Calculated properties

Fe2Pd2Ni5 in C2/m, +1.5% biaxial strain in the (010) plane
functional: r2SCAN meta-GGA
net moment: 1.16 μB per atom

PbFe2Cl6 in P-31m, on the lattice of PbMn2Cl6
functional: TASK
net moment: 0.89 μB per atom

tetragonal CoNi12Sn3 in P4/mmm
functional: GGA-PBEsol
net moment: 0.29 μB per atom

tetragonal Hf3Rh4V in I4/mmm, keeping the Nb3VRh4 lattice
functional: HSE06 hybrid DFT
net moment: 0.36 μB per atom